We ran HSE06 hybrid DFT on Fe at an interstitial site in non-crystalline HfO₂ (average over sites) (remark: this method missed its lab check; a learned potential made the glass) and found that its ε_vert(+2→+1) − E_VBM is 5.00 eV, its vertical transition level (+2 → +1), depth below the conduction band minimum is 0.66 eV, its ε_vert(+1→+2) − E_VBM is 2.64 eV, its vertical transition level (+1 → +2), depth below the conduction band minimum is 3.01 eV, its ε_vert(0→+1) − E_VBM is 3.57 eV and its vertical transition level (0 → +1), depth below the conduction band minimum is 2.09 eV.